Calculated properties

Within DD-r2SCAN, Mg on In's site in bixbyite In2O3 (Ia-3) (on the In site with 6 O neighbours at a mean 2.19 Å, net spin 2 μB at charge +1 and 1 μB at charge 0) (remark: the same atoms are lower as another defect; from an extrapolated curve; such barriers missed their lab check, and real ones can be far lower) is found to have a non-radiative electron-capture barrier by Marcus theory, starting from charge state +1 of 0.45 eV.